First-principles data

We ran DFT (PBEsol) on orthorhombic Si7GeSn6 (No. 44) (under 4 GPa) and found that its mean atomic volume is 25 Å3/atom.
When Co2PdAl4 (Imm2) is calculated with DFT (r2SCAN), the mean atomic volume is 13 Å3/atom.